r²SCAN-D4//ωB97X-D3(BJ) run on dissociative ionization of gaseous SO₂H₂ by electron impact to give rearranged HSO₂⁺, neutral H and 2 outgoing electrons (remark: not checked against measurements) finished: thermodynamic energy threshold E_thr at 0 K = 10.94 eV
ωB97M-V//ωB97X-D3(BJ) run on the gas-phase dissociative ionization e⁻ + GeCpMe3 → GeCpMe2⁺ + CH3 + 2 e⁻ (remark: not checked against measurements) finished: thermodynamic energy threshold E_thr at 0 K = 9.14 eV
r²SCAN-D4//ωB97X-D3(BJ) run on Cl-atom loss on electron ionization of gaseous GeCl₂(C₂H₄) (products: GeCl(C₂H₄)⁺ + Cl + 2 e⁻) (remark: not checked against measurements) finished: thermodynamic energy threshold E_thr at 0 K = 10.80 eV
r²SCAN-D4//ωB97X-D3(BJ) run on gas-phase dissociative ionization e⁻ + nHexNH2 → CH3CH2CH2CH2CH2 + CH2NH2⁺ + 2 e⁻, parent molecule: hexylamine finished: thermodynamic energy threshold E_thr at 0 K = 9.53 eV
r²SCAN-D4//ωB97X-D3(BJ) run on dissociative electron attachment to gas-phase TiF(OH) yielding Ti(OH)⁻ + F (remark: not checked against measurements) finished: thermodynamic energy threshold E_thr at 0 K = 6.02 eV
CCSD(T)//ωB97X-D3(BJ) run on gas-phase electron-impact dissociative ionization Sn(SiH₃)₃ + e⁻ → SiH₃⁺ + Sn(SiH₃)₂ + 2e⁻ (remark: not checked against measurements) finished: thermodynamic energy threshold E_thr at 0 K = 10.05 eV
PBE0-D3(BJ)//ωB97X-D3(BJ) run on gas-phase dissociative electron attachment e⁻ + SiMe3(OH) → SiMe2(OH) + CH3⁻ (remark: not checked against measurements) finished: thermodynamic energy threshold E_thr at 0 K = 3.89 eV
PBE0-D3(BJ)//ωB97X-D3(BJ) run on appearance of Cl⁺ from gaseous RuOCl₄ under electron impact (co-products: RuOCl₃ + 2 e⁻) (remark: not checked against measurements) finished: thermodynamic energy threshold E_thr at 0 K = 14.49 eV
B2GP-PLYP-D3(BJ)//ωB97X-D3(BJ) run on gas-phase dissociative ionization e⁻ + tBuNHNH2 → (CH3)3CNNH2 + H⁺ + 2 e⁻, parent molecule: tert-butylhydrazine (remark: this method's mean absolute error is over its lab check's limit) finished: thermodynamic energy threshold E_thr at 0 K = 16.87 eV
B2GP-PLYP-D3(BJ)//ωB97X-D3(BJ) run on gas-phase electron-impact dissociative ionization Al(SiH₃)₂ + e⁻ → SiH₃⁺ + Al(SiH₃) + 2e⁻ (remark: not checked against measurements) finished: thermodynamic energy threshold E_thr at 0 K = 9.70 eV
B2GP-PLYP-D3(BJ)//ωB97X-D3(BJ) run on the gas-phase dissociative electron attachment e⁻ + V(SH) → V⁻ + SH (remark: not checked against measurements) finished: thermodynamic energy threshold E_thr at 0 K = 2.65 eV
r²SCAN-D4//ωB97X-D3(BJ) run on gas-phase dissociative ionization e⁻ + PCl2(NHMe) → PCl2⁺ + NHMe + 2 e⁻ (remark: not checked against measurements) finished: thermodynamic energy threshold E_thr at 0 K = 11.72 eV
r²SCAN-D4//ωB97X-D3(BJ) run on gas-phase dissociative ionization e⁻ + n-C5H12 → CH3CH2CH2CH2CH2 + H⁺ + 2 e⁻, parent molecule: pentane finished: thermodynamic energy threshold E_thr at 0 K = 17.68 eV
ωB97M-V//ωB97X-D3(BJ) run on gas-phase ion-pair formation e⁻ + InMe2Cl → InMe2⁺ + Cl⁻ + e⁻ (remark: not checked against measurements) finished: thermodynamic energy threshold E_thr at 0 K = 6.59 eV
B2GP-PLYP-D3(BJ)//ωB97X-D3(BJ) run on F-atom loss on electron ionization of gaseous GeFI (products: GeI⁺ + F + 2 e⁻) (remark: not checked against measurements) finished: thermodynamic energy threshold E_thr at 0 K = 12.39 eV
PBE0-D3(BJ)//ωB97X-D3(BJ) run on gas-phase negative ion formation via e⁻ + MnO₂Cl → MnOCl + O⁻ (remark: not checked against measurements; a ground state's spin is unsure) finished: thermodynamic energy threshold E_thr at 0 K = 1.92 eV